Simulation summary

1. Rb₂PbI₄ in No. 12: HSE06 formation enthalpy -1.31 eV atom⁻¹
2. SnPt₄S₄Se₆ in No. 156: r²SCAN+D3(BJ) formation enthalpy -0.46 eV atom⁻¹
3. LiH3NCl in P21: r²SCAN+D3(BJ) formation enthalpy -0.99 eV atom⁻¹; vs observed: LiH3NCl (phase not stated): formation enthalpy -121.1 kcal/mol (single crystal)
4. Ti2Co3Ag2 in R3m: N12 (remark: doubtful: it includes the strain energy of another functional's geometry) formation enthalpy 0.19 eV atom⁻¹
5. Y₂CS in No. 166: PBEsol formation enthalpy -1.38 eV atom⁻¹
6. TiV₅Cr₂ in No. 139: LDA formation enthalpy 0.02 eV atom⁻¹
7. V₅Pd in No. 12: PBEsol formation enthalpy -0.13 eV atom⁻¹
8. Mg₃CdZn₂S₆ in No. 8: HSE06 (remark: doubtful: it includes the strain energy of another functional's geometry) formation enthalpy -1.20 eV atom⁻¹